Calculated properties

## La2PdAu (Pmc21)
r2SCAN results
n(La 5d) per atom summed over filled states: 2.1
DOS-weighted average of E − E_F over occupied La 5d states: -2.09 eV
n(La 4f) per atom summed over filled states: 0.2
DOS-weighted average of E − E_F over occupied La 4f states: -2.26 eV
n(Pd 4d) per atom summed over filled states: 9.2
DOS-weighted average of E − E_F over occupied Pd 4d states: -3.18 eV

## La5Pt2In (I4/mcm)
r2SCAN results
Bader partial charge averaged over La sites: 1.17 e
Bader partial charge averaged over Pt sites: -1.98 e
Bader partial charge averaged over In sites: -1.89 e

## monoclinic ZnSn3(P2O7)2 (#14)
r2SCAN results
⟨V_Bader⟩(Zn): 11.5 Å3
⟨V_Bader⟩(Sn): 21.3 Å3
⟨V_Bader⟩(P): 2.8 Å3
⟨V_Bader⟩(O): 15.4 Å3

## trigonal InGaSeS (#164)
r2SCAN+rVV10 results
average electron effective mass: 0.16 m₀

## tetragonal NbVPt14 (#123)
r2SCAN results
nearest-neighbour bond length d(V–Pt): 2.73 angstrom
Pt–Pt nearest-neighbor distance: 2.74 angstrom
nearest-neighbour bond length d(Nb–Pt): 2.75 angstrom

## orthorhombic PdGa3 (#63)
r2SCAN results
Bader partial charge averaged over Pd sites: -0.90 e
Bader partial charge averaged over Ga sites: 0.30 e

## tetragonal MgTa4Ru5 (#123)
r2SCAN results
Ta 5d partial density of states at the Fermi level per eV per Ta atom: 0.68
Ru 4d partial density of states at the Fermi level per eV per Ru atom: 0.54

## orthorhombic Cu2SiS3 (#44)
r2SCAN results
ratio of bulk modulus to shear modulus: 2.32
speed of sound (longitudinal): 5.92 km/s
S-wave velocity V_S: 3.10 km/s
average sound speed v_avg: 3.47 km/s
Debye temp.: 398 K
minimal lattice thermal conductivity (k_min): 1.0 W m⁻¹ K⁻¹